Simulation summary

Compound & Theory & Remark & Reaction barrier referenced to the separately adsorbed reactants [eV] \\
\hline
MoO$_{2}$Cl$_{2}$ + Al → MoO$_{2}$Cl + AlCl reaction with all species adsorbed on Mo(110) & r2SCAN+rVV10//rev-vdW-DF2 & the same calculation in rev-vdW-DF2 missed its lab check; the barrier may be too low, as DFT didn't follow the whole path & 0.90 \\
the reaction CH2CHCCH* + O* → CHCHCCH* + OH* on Ru(10-15) & rev-vdW-DF2 & this method missed its lab check & 1.45 \\